DFT results

We ran PET-MAD-S 1.6 (machine-learned potential) on SnCd2F6 in Cmmm and found that its polycrystalline transverse sound velocity is 2.147 km/s and its Debye temperature from elastic wave velocities is 299.0 K.
When cubic WO3 is calculated with PBEsol, the polycrystalline transverse sound velocity is 4.341 km/s and the Debye temperature from elastic wave velocities is 600.0 K. Experimentally, WO3 (phase not stated) has a Debye temperature of 380 K (1 to 55 K, calorimetric, heat capacity).
We ran PBE on wurtzite AlSb and found that its polycrystalline transverse sound velocity is 2.627 km/s and its Debye temperature from elastic wave velocities is 279.0 K. In the lab, AlSb (F-43m) shows a transverse speed of sound of 2.84 km/s and a Debye temperature of 292 K.
We ran LDA on MnZn3 in Pm-3m (remark: not the ground state) and found that its polycrystalline transverse sound velocity is 2.774 km/s and its Debye temperature from elastic wave velocities is 395.1 K.
We ran PBE on Zn3SeTe2 in Imm2 and found that its polycrystalline transverse sound velocity is 2.104 km/s and its Debye temperature from elastic wave velocities is 231.5 K.
When KTlAl2H8 in Cmmm is calculated with PBEsol, the polycrystalline transverse sound velocity is 2.419 km/s and the Debye temperature from elastic wave velocities is 356.1 K.
We ran r²SCAN on Ga4P3Sb in Amm2 and found that its polycrystalline transverse sound velocity is 3.267 km/s and its Debye temperature from elastic wave velocities is 383.2 K.
When Si in C2/m is calculated with GFN1-xTB (tight binding), the polycrystalline transverse sound velocity is 4.413 km/s and the Debye temperature from elastic wave velocities is 515.1 K. Measurements on Si (Fd-3m) find a transverse speed of sound of 5.41 km/s and a Debye temperature of 640 K.